Computed values

[DD-r2SCANH] tetragonal BeMgCd2Te4 (space group P-42m, tetragonal), +1.6% (001) biaxial strain: theoretical band-gap energy = 2.71 eV